Calculated properties

dissociation of TaO(OH)2⁺ into TaO(OH)⁺ and OH in the gas phase / ωB97M-V//ωB97X-D3(BJ) (remark: not checked against measurements) / 0 K dissociation energy 5.37 eV
gas-phase dissociative ionization e⁻ + V(NMe2)3 → V(NMe2)2 + NMe2⁺ + 2 e⁻ / r²SCAN-D4//ωB97X-D3(BJ) (remark: not checked against measurements; a ground state's spin is unsure; the ion is taken intact, though it has a lower isomer) / thermochemical threshold Eth(0 K) 11.63 eV